Hf3Os2GaBi (space group I4/mmm); r2SCAN; crystal density 14.32 g/cm³; cohesive energy 6.31 eV per atom; DOS at EF 0.288 per eV per atom